First-principles data

r2SCAN+rVV10 gives Li3(TeO3)(OH) [P21/m] a vibrational Helmholtz free energy at 50 K of 97 meV atom⁻¹, a vibrational Helmholtz free energy at 100 K of 95 meV atom⁻¹, a vibrational Helmholtz free energy at 200 K of 87 meV atom⁻¹, a vibrational Helmholtz free energy at 298 K of 73 meV atom⁻¹, a vibrational Helmholtz free energy at 600 K of -4 meV atom⁻¹ and a vibrational Helmholtz free energy at 1000 K of -158 meV atom⁻¹.